CaSr$_{5}$S$_{6}$ in C2/m, no. 12 by r2SCAN+rVV10 shifted to the HSE06 gap => direct optical absorption onset E$_{onset}$ at 1 μm⁻¹ 3.96 eV, computed E$_{onset}$ − E$_{g}$ 0.53 eV, direct optical absorption onset E$_{onset}$ at 10 μm⁻¹ 4.11 eV, direct contribution to the absorption coefficient at 589 nm 0.00 per μm, photovoltaic efficiency limit of a 0.5 μm film from direct optical transitions 0.0 %
EuRb$_{4}$Br$_{6}$ in R$\bar{3}$c, no. 167 by r2SCAN+rVV10 shifted to the HSE06 gap => direct optical absorption onset E$_{onset}$ at 1 μm⁻¹ 3.74 eV, computed E$_{onset}$ − E$_{g}$ 0.67 eV, direct optical absorption onset E$_{onset}$ at 10 μm⁻¹ 4.27 eV, direct contribution to the absorption coefficient at 589 nm 0.00 per μm, photovoltaic efficiency limit of a 0.5 μm film from direct optical transitions 0.9 %
Li2NdReN4 in Pmn21 by r2SCAN shifted to the HSE06 gap (remark: 4f levels left out) => direct optical absorption onset E$_{onset}$ at 1 μm⁻¹ 3.27 eV, computed E$_{onset}$ − E$_{g}$ 0.04 eV, direct optical absorption onset E$_{onset}$ at 10 μm⁻¹ 3.53 eV, direct contribution to the absorption coefficient at 589 nm 0.00 per μm, photovoltaic efficiency limit of a 0.5 μm film from direct optical transitions 2.4 %
C$_{5}$H$_{3}$ClCuN$_{2}$O$_{2}$ in Pc, no. 7 by r2SCAN+rVV10 shifted to the HSE06 gap => direct optical absorption onset E$_{onset}$ at 1 μm⁻¹ 3.51 eV, computed E$_{onset}$ − E$_{g}$ 0.06 eV, direct optical absorption onset E$_{onset}$ at 10 μm⁻¹ 4.36 eV, direct contribution to the absorption coefficient at 589 nm 0.00 per μm, photovoltaic efficiency limit of a 0.5 μm film from direct optical transitions 0.6 %
YBiO2S in P3m1 by r2SCAN shifted to the HSE06 gap+SOC => direct optical absorption onset E$_{onset}$ at 1 μm⁻¹ 2.95 eV, computed E$_{onset}$ − E$_{g}$ 0.39 eV, direct optical absorption onset E$_{onset}$ at 10 μm⁻¹ 3.05 eV, direct contribution to the absorption coefficient at 589 nm 0.00 per μm, photovoltaic efficiency limit of a 0.5 μm film from direct optical transitions 4.4 %
K$_{3}$FrS$_{2}$ in Pmc2$_{1}$, no. 26 by r2SCAN+rVV10 shifted to the HSE06 gap => direct optical absorption onset E$_{onset}$ at 1 μm⁻¹ 3.38 eV, computed E$_{onset}$ − E$_{g}$ 0.28 eV, direct optical absorption onset E$_{onset}$ at 10 μm⁻¹ 4.24 eV, direct contribution to the absorption coefficient at 589 nm 0.00 per μm, photovoltaic efficiency limit of a 0.5 μm film from direct optical transitions 1.8 %
Ga$_{2}$TlRbCl$_{8}$ in R$\bar{3}$, no. 148 by r2SCAN+rVV10 shifted to the HSE06 gap => direct optical absorption onset E$_{onset}$ at 1 μm⁻¹ 6.16 eV, computed E$_{onset}$ − E$_{g}$ 0.28 eV, direct optical absorption onset E$_{onset}$ at 10 μm⁻¹ 6.39 eV, direct contribution to the absorption coefficient at 589 nm 0.00 per μm, photovoltaic efficiency limit of a 0.5 μm film from direct optical transitions 0.0 %
Rb$_{2}$SnO$_{6}$H$_{6}$ in R$\bar{3}$, no. 148 by r2SCAN shifted to the HSE06 gap => direct optical absorption onset E$_{onset}$ at 1 μm⁻¹ 5.83 eV, computed E$_{onset}$ − E$_{g}$ 0.20 eV, direct optical absorption onset E$_{onset}$ at 10 μm⁻¹ 6.80 eV, direct contribution to the absorption coefficient at 589 nm 0.00 per μm, photovoltaic efficiency limit of a 0.5 μm film from direct optical transitions 0.0 %
PuKRb$_{2}$F$_{6}$ in C2/m, no. 12 by r2SCAN shifted to the HSE06 gap => direct optical absorption onset E$_{onset}$ at 1 μm⁻¹ 5.68 eV, computed E$_{onset}$ − E$_{g}$ 2.28 eV, direct optical absorption onset E$_{onset}$ at 10 μm⁻¹ 5.95 eV, direct contribution to the absorption coefficient at 589 nm 0.00 per μm, photovoltaic efficiency limit of a 0.5 μm film from direct optical transitions 0.0 %
YNd$_{2}$K$_{3}$Se$_{6}$ in C2/m, no. 12 by r2SCAN+rVV10 shifted to the HSE06 gap (remark: 4f levels left out) => direct optical absorption onset E$_{onset}$ at 1 μm⁻¹ 3.33 eV, computed E$_{onset}$ − E$_{g}$ 0.66 eV, direct optical absorption onset E$_{onset}$ at 10 μm⁻¹ 3.45 eV, direct contribution to the absorption coefficient at 589 nm 0.00 per μm, photovoltaic efficiency limit of a 0.5 μm film from direct optical transitions 1.7 %
TbO(OH) in P21/m by r2SCAN shifted to the HSE06 gap (remark: 4f levels left out) => direct optical absorption onset E$_{onset}$ at 1 μm⁻¹ 6.15 eV, computed E$_{onset}$ − E$_{g}$ 0.54 eV, direct optical absorption onset E$_{onset}$ at 10 μm⁻¹ 6.51 eV, direct contribution to the absorption coefficient at 589 nm 0.00 per μm, photovoltaic efficiency limit of a 0.5 μm film from direct optical transitions 0.0 %
PbAgNaCl$_{4}$ in Imma, no. 74 by r2SCAN+rVV10 shifted to the HSE06 gap => direct optical absorption onset E$_{onset}$ at 1 μm⁻¹ 4.40 eV, computed E$_{onset}$ − E$_{g}$ 0.19 eV, direct optical absorption onset E$_{onset}$ at 10 μm⁻¹ 4.83 eV, direct contribution to the absorption coefficient at 589 nm 0.00 per μm, photovoltaic efficiency limit of a 0.5 μm film from direct optical transitions 0.0 %